- tetragonal Hf2Ti2BiSb [I4mm, tetragonal]: DFT (r2SCAN) cell length a 3.992 angstrom, unit-cell edge length c 15.61 angstrom